* La6Pd13Cd4 in Im-3m: r2SCAN unscreened intraband plasma energy 2.61 eV, lowest plasmon energy 10.77 eV, fraction of incident sunlight absorbed by an opaque specimen 46 %, fraction of daylight transmitted by a 10-nm-thick film 26 %, average interband dielectric loss factor ε″ over the 800–2500 nm band 35
* Y2CoAgC in P4/mmm: r2SCAN unscreened intraband plasma energy 3.11 eV, minimum Drude plasma frequency over polarization directions 3.00 eV, lowest plasmon energy 13.84 eV, fraction of incident sunlight absorbed by an opaque specimen 50 %, fraction of daylight transmitted by a 10-nm-thick film 33 %, spectral extent of optical hyperbolicity 0.00 eV
* Ca2Pd4Ge3Sb in P-4m2: r2SCAN unscreened intraband plasma energy 4.80 eV, minimum Drude plasma frequency over polarization directions 2.61 eV, lowest plasmon energy 12.66 eV, localised surface plasmon Q factor (−ε1/ε2) for 633 nm light 0.87, fraction of incident sunlight absorbed by an opaque specimen 34 %, fraction of daylight transmitted by a 10-nm-thick film 41 %
* Y2AuGe in Amm2: r2SCAN unscreened intraband plasma energy 2.81 eV, minimum Drude plasma frequency over polarization directions 1.93 eV, lowest plasmon energy 13.64 eV, fraction of incident sunlight absorbed by an opaque specimen 50 %, fraction of daylight transmitted by a 10-nm-thick film 28 %, spectral extent of optical hyperbolicity 0.09 eV